DFT results

Calculations on Pd5ZnIn4 in P4/mmm with DFT-r2SCAN yield a ħω_p of 6.95 eV, a square root of the mean-square Fermi velocity of 9.84 ×10⁵ m/s, a figure of merit ρ_0λ of 10.2 ×10⁻¹⁶ Ω m², a lowest plasma frequency ω_p of 6.43 eV, a largest principal plasma frequency of 7.19 eV and a best-axis ρλ of 9.32 ×10⁻¹⁶ Ω m². Calculations on Y4SiPS2 in No. 10 with DFT-r2SCAN yield a ħω_p of 3.89 eV, a square root of the mean-square Fermi velocity of 7.81 ×10⁵ m/s, a figure of merit ρ_0λ of 25.4 ×10⁻¹⁶ Ω m², a lowest plasma frequency ω_p of 3.81 eV, a largest principal plasma frequency of 3.96 eV and a best-axis ρλ of 24.7 ×10⁻¹⁶ Ω m². Calculations on Mg5Ir2 in P63/mmc with DFT-r2SCAN yield a ħω_p of 3.49 eV, a square root of the mean-square Fermi velocity of 4.74 ×10⁵ m/s, a figure of merit ρ_0λ of 22.0 ×10⁻¹⁶ Ω m², a lowest plasma frequency ω_p of 2.69 eV, a largest principal plasma frequency of 4.70 eV and a best-axis ρλ of 13.4 ×10⁻¹⁶ Ω m². With DFT-r2SCAN, we obtain for Sr2CaMg3Sn4 in P-4m2 a ħω_p of 3.70 eV, a square root of the mean-square Fermi velocity of 7.36 ×10⁵ m/s, a figure of merit ρ_0λ of 35.6 ×10⁻¹⁶ Ω m², a lowest plasma frequency ω_p of 0.56 eV, a largest principal plasma frequency of 4.51 eV and a best-axis ρλ of 24.4 ×10⁻¹⁶ Ω m². With DFT-r2SCAN, we obtain for ordered SrIr2In0.5Ga1.5 in No. 115 a ħω_p of 3.72 eV, a square root of the mean-square Fermi velocity of 5.34 ×10⁵ m/s, a figure of merit ρ_0λ of 19.8 ×10⁻¹⁶ Ω m², a lowest plasma frequency ω_p of 2.49 eV, a largest principal plasma frequency of 4.20 eV and a best-axis ρλ of 15.5 ×10⁻¹⁶ Ω m². With DFT-r2SCAN, we obtain for Ca2LaGe4 in No. 71 a ħω_p of 3.57 eV, a square root of the mean-square Fermi velocity of 5.13 ×10⁵ m/s, a figure of merit ρ_0λ of 20.9 ×10⁻¹⁶ Ω m², a lowest plasma frequency ω_p of 2.89 eV, a largest principal plasma frequency of 4.54 eV and a best-axis ρλ of 14.0 ×10⁻¹⁶ Ω m². Calculations on Sc2HfPd3 in No. 65 with DFT-r2SCAN yield a ħω_p of 5.34 eV, a square root of the mean-square Fermi velocity of 5.26 ×10⁵ m/s, a figure of merit ρ_0λ of 9.71 ×10⁻¹⁶ Ω m², a lowest plasma frequency ω_p of 4.70 eV, a largest principal plasma frequency of 5.81 eV and a best-axis ρλ of 8.81 ×10⁻¹⁶ Ω m². Calculations on La8PtAs3Te4 in No. 166 with r2SCAN+rVV10 yield a ħω_p of 1.99 eV, a square root of the mean-square Fermi velocity of 3.62 ×10⁵ m/s, a figure of merit ρ_0λ of 49.6 ×10⁻¹⁶ Ω m², a lowest plasma frequency ω_p of 1.96 eV, a largest principal plasma frequency of 2.05 eV and a best-axis ρλ of 45.4 ×10⁻¹⁶ Ω m².